Q: What does r2SCAN+rVV10//rev-vdW-DF2 give for the surface reaction NH₃* + Br* ⟶ NH₂* + HBr* on the Mo(111) slab (remark: not checked against measurements)?
A: The ΔE of reaction with adsorbates at infinite separation is 1.98 eV.